DFT results

Q: What does r²SCAN+rVV10 give for the reaction O-H* + GeCl4 + H2O → O-GeCl3* + HCl + H2O (first ligand exchange) on α-cristobalite SiO2(101) with 4.9 single silanols per nm² (1.63 nm² cell)?
A: The E_HOMO (slab, vs. vacuum, before reaction) is -8.31 eV, the E_LUMO − E_vac of the slab before reaction is -1.60 eV, the vacuum-aligned highest occupied eigenvalue of the slab in the final state without any gas-phase product is -8.00 eV and the energy of the slab's lowest unoccupied state relative to the vacuum level after reaction and removal of any gas-phase product is -3.18 eV.